DFT results

KCr4O8 in I4/m
functional: r2SCAN
magnetic moment: 0.69 μB per atom
experiment: saturation moment per atom = 0.68 μB

orthorhombic Zr4SiC2 in Cmcm
functional: r²SCAN+rVV10
shear modulus: 104 GPa
Young's modulus: 259 GPa

orthorhombic Cu2SiSeS2 in Imm2, (121) facet
functional: r2SCAN
remark: may be polar
surface energy: 0.47 J/m²

tetragonal PbO (lead monoxide) in P4/nmm, neutral missing O atom, O-rich regime
functional: r2SCAN
formation energy: 3.79 eV